PBEsol+SOC run on P-AlCTi₃ finished: DOS within ~0.4 eV of E_F = 0.688 states/eV per atom
r2SCAN+rVV10 run on GeSe (space group No. 194) finished: DOS within ~0.4 eV of E_F = 0.188 states/eV per atom
rev-vdW-DF2 run on MoRu₁₂W₃ (space group No. 25), neutral vacancy on the tungsten sublattice (site 3 of 3), 32-atom cell, from the pure elements (remark: doubtful: it includes the strain energy of another functional's geometry) finished: formation enthalpy = 3.44 eV
rev-vdW-DF2 run on As₈Se₃ (space group No. 166), chlorine on the selenium site (6-fold site), 1 in 12 finished: energy of substitution = -0.16 eV
mBEEF run on Al₂Ga₂NP₃ (space group No. 160), (112̄0) face, 9.2 Å film (remark: doubtful: it includes the strain energy of another functional's geometry) finished: surface formation energy = 0.44 J/m2
HSE06 hybrid DFT run on Al₇As₄P₃ (space group No. 1), neutral vacancy on the aluminum sublattice (site 6 of 7), 28-atom cell finished: calculated E_LUMO − E_HOMO = 0.000 eV, M_tot per cell = 1 μB, max. atomic spin moment m_s = 0.315 μB
DFT (PBEsol) run on CaY5Se6 (space group C2/m), (010) surface, 12.1 Å film finished: work function φ = 2.93 eV
optPBE-vdW run on KBrF6 (space group R-3m), (11-20) surface, 7.7 Å film finished: ionization potential = 8.57 eV
optB88-vdW run on Sn3GeTe4 (space group P4/mmm) finished: calculated bandgap energy = 0.00 eV
HSEsol run on La₅Zn₃ (space group No. 123), aluminum on the zinc site (site 1 of 2), 1 in 12 finished: DOS within ~0.4 eV of E_F = 0.802 states/eV per atom
HISS run on Ba₂CuO₆U (space group No. 87), (1 0 0) face, 5.7 Å film finished: net magnetization = 0.10 μB per atom
TM run on Cd₂Hg₃Te₅ (space group No. 8), neutral vacancy on the cadmium sublattice, 30-atom cell finished: calculated largest energy gap near the Fermi level = 0.222 eV, calculated E_LUMO − E_HOMO = 0.000 eV
HSE06 hybrid DFT run on GeTi₃ (space group No. 139), aluminum on the germanium site, 1 in 9 finished: energy of substitution = 0.57 eV
DFT (PBEsol) run on AlCo₂Mn (space group No. 225), gallium on the manganese site, 1 in 8 finished: energy of substitution = -0.31 eV
r2SCAN+rVV10 run on Sn5Te7 (space group P-3m1), Sb substituting for Sn (site 3 of 3), 20% Sb finished: DOS within ~0.4 eV of E_F = 0.482 states/eV per atom
EV93 run on α-quartz GeO₂, (101̄1) face, 6.9 Å film finished: calculated bandgap energy = 2.04 eV; vs experimental value: bulk GeO2 (hexagonal, quartz type, P3121): band gap 6.6 eV
r2SCAN meta-GGA run on Co₂O₄Zn (space group No. 227), neutral vacancy on the zinc sublattice, 28-atom cell finished: M_tot per cell = 2 μB, max. atomic spin moment m_s = 0.237 μB
HSE06 hybrid DFT run on CoNi3Al3 (space group Imm2), (100) surface, 5.3 Å film (remark: doubtful: it includes the strain energy of another functional's geometry) finished: surface formation energy = 1.83 J/m2
DFT (PBEsol) run on CdHg3Zn4S8 (space group P3m1), Ga substituting for Zn (site 2 of 4), 1 in 12 finished: energy of substitution = 1.08 eV
r2SCAN+D3(BJ)+SOC run on C₂HfS₂Sc₃ (space group No. 156) (remark: doubtful: it includes the strain energy of another functional's geometry) finished: ΔH_f = -1.65 eV atom⁻¹
r2SCAN meta-GGA run on CuHfZr₂ (space group No. 123), neutral copper on the zirconium site, 32-atom cell, from the pure elements finished: formation enthalpy = 0.90 eV
rMS-RPBEl run on GaHf₃N (space group No. 63) finished: DOS within ~0.4 eV of E_F = 0.502 states/eV per atom
DFT (PBEsol) run on CO₅Ti₄ (space group No. 12), (1 0 0) face, 6.1 Å film (remark: doubtful) finished: DOS within ~0.2 eV of E_F = 0.441 states/eV per atom
r2SCAN+SOC run on Ge₂YZn₂ (space group No. 63) finished: ΔH_f = -0.41 eV atom⁻¹